r2SCAN+rVV10 predicts that monoclinic Co2BPSe6 (space group P2_1/c, monoclinic) has a D_calc of 5.51 g/cm3, a signed distance to the hull of all other phases (positive above) of -15 meV atom⁻¹ and a cohesive energy of 3.94 eV per atom.
r²SCAN gives monoclinic Zn2ScNbN4 (space group Pm, monoclinic) a D_calc of 5.80 g/cm3, a signed distance to the hull of all other phases (positive above) of 55 meV atom⁻¹ and a cohesive energy of 5.03 eV per atom.